NiV in P4/nmm by r²SCAN => lattice constant a 2.946 Å, lattice constant c 5.437 Å
FeSi-type RuSi in P213, Cu substitutional on Si, 1 in 16 by r²SCAN => lattice constant a 4.702 Å, mean distance from the doped site to its 13 nearest neighbours 2.695 Å, change in volume per atom -0.241 %
HgCdSeTe in R3m by r²SCAN => lattice constant a 4.510 Å, lattice constant c 22.01 Å
BiSnAu3In4 in P3m1, Zn substitutional on In (site 4 of 4), 1 in 16 by r²SCAN => lattice constant a 4.642 Å, lattice constant c 11.87 Å, mean distance from the doped site to its 10 nearest neighbours 3.171 Å, change in volume per atom -0.980 %
KSn2I5 in Fmmm by r²SCAN => lattice constant a 12.73 Å, lattice constant b 12.74 Å, lattice constant c 15.85 Å
MnLaOTe2 in C2/m, I substitutional on Te (3-fold site), 1 in 12 by r²SCAN (remark: not the ground state) => lattice constant a 12.20 Å, lattice constant b 4.127 Å, lattice constant c 9.418 Å, mean distance from the doped site to its 3 nearest neighbours 3.036 Å, change in volume per atom 1.546 %
Al2GaInP2Sb2 in Cm by r²SCAN => lattice constant a 15.46 Å, lattice constant b 4.159 Å, lattice constant c 7.235 Å, density 4.374 g/cm³, mean distance to the nearest neighbour 2.506 Å, β of the conventional cell 117.4 °
Ni2CoSb in P4/mmm, Sn substitutional on Sb, 12.5% Sn by r²SCAN => lattice constant a 3.650 Å, lattice constant c 3.726 Å, mean distance from the doped site to its 12 nearest neighbours 2.607 Å, change in volume per atom 0.022 %
Ni4MgAs2 in P42/mnm by r²SCAN => lattice constant a 7.131 Å, lattice constant c 3.657 Å, density 7.303 g/cm³, mean distance to the nearest neighbour 2.375 Å, shortest distance between two atoms 2.311 Å
Mg2Pd8Zn in P4/mmm by r²SCAN => lattice constant a 3.971 Å, lattice constant c 10.83 Å
WMoS2Te2 in R3m, Br substituting for S (next to 3 Mo), 1 in 8 by r2SCAN+rVV10 => lattice constant a 3.364 Å, lattice constant c 40.51 Å, mean distance from the doped site to its 3 nearest neighbours 2.628 Å, change in volume per atom 1.438 %
stannite-type SnZnAg2S4, Ta substitutional on Sn, 1 in 4 by r²SCAN => lattice constant a 5.503 Å, lattice constant c 12.04 Å, mean distance from the doped site to its 4 nearest neighbours 2.327 Å, change in volume per atom -0.413 %